Simulation summary

| compound | space group | case | theory | result |
|---|---|---|---|---|
| Cs2BaNb2O7 | C2/m | - | r2SCAN | binding energy of a hydrogen-like donor 52.2 meV; orbital radius of a hydrogen-like donor 5.03 Å; static permittivity that screens a point charge 28.9 |
| triclinic BaP8 | P-1 | - | r²SCAN+rVV10 | density 3.22 g/cm³; energy above competing phases -3 meV/atom; cohesive energy 3.81 eV/atom |
| orthorhombic Zr2TiO6 | Pbcn | - | DD-RSH-CAM with spin-orbit coupling | computed band gap 6.09 eV |
| orthorhombic Mg3V2O8 | Cmce | - | r²SCAN+rVV10 | depth of the self-trapped electron's level 1.70 eV; electron self-trapping energy 0.77 eV; depth of the level of an electron self-trapped on V 1.70 eV |
| YMgCu10 | R3m | - | r2SCAN | volume 13.6 Å³/atom |
| CaZnOS | P63mc | Cu on Zn's site | the study of a defect (r²SCAN, along one configuration coordinate) | width of the defect's emission band at half its height, at 300 K 0.44 eV; defect's Huang-Rhys factor 11.3 |
| orthorhombic ZrW15C16 | Fmm2 | - | r2SCAN | shear modulus 261 GPa; Young's modulus 638 GPa |
| K2PdAs2 | Cmcm | - | r²SCAN+rVV10 | net moment 0.00 μB/atom |
| monoclinic ZnAlSiSb3 | Cm | - | r²SCAN+rVV10 | shear modulus 33 GPa; Young's modulus 83 GPa |
| cubic ordered Cd0.875Zn0.125Te | F-43m | Co interstitial defect (Co_i) | r²SCAN+rVV10 | change of the cell's net moment with one Co atom added 2.93 μB |
| Fe3GaSn2 | P6/mmm | - | r2SCAN | energy of formation 0.00 eV/atom |
| monoclinic Rh7Pt5 | C2/m | - | r2SCAN | energy of formation 0.01 eV/atom |
| orthorhombic FeB2 | Pnma | - | r2SCAN | net moment 0.00 μB/atom |
| monoclinic V3O5(001) surface | P2/c | - | r²SCAN+U+rVV10 | surface energy 1.42 J/m2 |
| orthorhombic KErZnO3 | Cmcm | - | r2SCAN | volume 15.9 Å³/atom |
| orthorhombic Y2Rh2Zn | Immm | - | r2SCAN | shear modulus 35 GPa; Young's modulus 96 GPa |